Simulation summary

r2SCAN predicts that V2SiMoC4 in P3m1 has a frequency of the lowest Γ-point optical mode (negative values denote imaginary frequencies) of 89.45 cm-1. r2SCAN gives Ca2Rh3As in R-3m (-1% biaxial strain in the (0001) plane) a frequency of the lowest Γ-point optical mode (negative values denote imaginary frequencies) of 96.42 cm-1.